## Be/Si co-doped rocksalt AlN with 25% Be and 25% Si on the cation sites, zero external stress, random alloy modelled by one Al24Be12Si12N48 SQS
PBEsol results
remark: not checked against measurements
cell parameter a: 3.960 angstrom

## amorphous oxide with a metal composition of In:Ga:Zn = 3:2:1, O atom (bonded to 3 In and 1 Ga; 3.06 Å from the defect) at an O vacancy holding one H (charge +1; as H on metal; the missing O was bonded to 1 In, 1 Ga and 2 Zn; nearest metals In at 2.0 Å, Zn at 2.1 Å, Zn at 2.3 Å, Ga at 2.5 Å and In at 3.6 Å)
r2SCAN results
remark: such values missed their lab check; a learned potential made the glass; includes a lasting rearrangement of the glass
oxygen-17 quadrupolar coupling C_Q: 2.99 MHz
asymmetry η_Q of the quadrupole coupling tensor: 0.65

## the reaction cyclo[CH2CHCHCH2CHCHCHCH]* → cyclo[CH2CHCHCHCHCHCHCH]* + H* on Rh(100)
rev-vdW-DF2 results
remark: this method missed its lab check
reaction barrier measured from the adsorbed reactant: 0.59 eV
transition-state energy referenced to the vapor-phase reactant: -3.15 eV

## the gas-phase ligand exchange ScBr3 + SiCl(CH3)3 → ScBr2Cl + SiBr(CH3)3
transition-state theory with Eckart tunneling on PBE0-D3(BJ)//ωB97X-D3(BJ) results
remark: not checked against measurements; overstated, as the saddle lies below the reactants
log10 k at 100 °C (high-pressure limit, k in cm³ molecule⁻¹ s⁻¹): -14.7
log10 k at 200 °C (high-pressure limit, k in cm³ molecule⁻¹ s⁻¹): -14.8
log10 k at 300 °C (high-pressure limit, k in cm³ molecule⁻¹ s⁻¹): -14.9
log10 k at 400 °C (high-pressure limit, k in cm³ molecule⁻¹ s⁻¹): -14.9